{"formula": "GeAs2Te4", "sg": "R-3m", "case": "manganese atom occupying a germanium lattice site, 1 in 4", "xc": "r2SCAN+rVV10", "remark": "doubtful", "substitution energy E_sub [eV]": -0.98}
{"formula": "LaPt2SnP", "sg": "Cmme", "case": "carbon atom occupying a phosphorus lattice site, 1 in 6", "xc": "PBEsol", "substitution energy E_sub [eV]": 3.56}
{"formula": "Cu3SbTe4", "sg": "I-42m", "case": "zinc atom occupying a copper lattice site (site 2 of 2), 1 in 12", "xc": "MS1", "remark": "doubtful: it includes the strain energy of another functional's geometry", "substitution energy E_sub [eV]": -0.38}
{"formula": "Y2Pt4ZnGa3", "sg": "C222", "case": "indium atom occupying a gallium lattice site (8-fold site), 1 in 9", "xc": "SG4", "substitution energy E_sub [eV]": 0.46}
{"formula": "β1-Cu3Al", "case": "vanadium atom occupying an aluminum lattice site, 1 in 8", "xc": "PBEsol", "remark": "doubtful", "substitution energy E_sub [eV]": 1.80}
{"formula": "Sn2GeSi2", "sg": "C2/m", "case": "Al substituting for Ge, 1 in 6", "xc": "r2SCAN", "substitution energy E_sub [eV]": 0.36}
{"formula": "Ta2N", "sg": "P-31m", "case": "Ag substituting for Ta, 1 in 18", "xc": "r2SCAN+rVV10", "substitution energy E_sub [eV]": 3.42}
{"formula": "HfV8Mo3", "sg": "P3m1", "case": "tantalum atom occupying a vanadium lattice site (site 4 of 4), 1 in 24", "xc": "r2SCAN", "substitution energy E_sub [eV]": 0.59}
{"formula": "GeSb2Te4", "sg": "R3m", "case": "zinc atom occupying an antimony lattice site (site 1 of 2), 1 in 8", "xc": "r2SCAN+rVV10", "remark": "doubtful", "substitution energy E_sub [eV]": -0.23}
{"formula": "stannite Cu2ZnGeS4", "sg": "I-42m", "case": "Bi substituting for Cu, 1 in 10", "xc": "WC", "remark": "doubtful: it includes the strain energy of another functional's geometry", "substitution energy E_sub [eV]": 2.89}
{"formula": "AgCu2SbTe4", "sg": "I-42m", "case": "iodine atom occupying a tellurium lattice site, 1 in 20", "xc": "PBEsol", "substitution energy E_sub [eV]": -0.30}
{"formula": "CuAuO2", "sg": "I4_122", "case": "tin atom occupying a gold lattice site, 1 in 8", "xc": "PBEsol", "substitution energy E_sub [eV]": -2.22}
{"formula": "In2Ga6Se7S", "sg": "P3m1", "case": "As substituting for Se (site 3 of 7), 1 in 21", "xc": "LDA", "remark": "doubtful: it includes the strain energy of another functional's geometry", "substitution energy E_sub [eV]": 1.42}
{"formula": "HfFe4Al", "sg": "F-43m", "case": "vanadium atom occupying a hafnium lattice site, 1 in 4", "xc": "r2SCAN", "remark": "doubtful", "substitution energy E_sub [eV]": 0.46}
{"formula": "CrB-type NbB", "case": "zinc atom occupying a niobium lattice site, 1 in 14", "xc": "optB88-vdW", "remark": "doubtful: it includes the strain energy of another functional's geometry", "substitution energy E_sub [eV]": 3.03}
{"formula": "MoB", "sg": "C2/c", "case": "zirconium atom occupying a molybdenum lattice site, 1 in 14", "xc": "HSE06", "substitution energy E_sub [eV]": -0.61}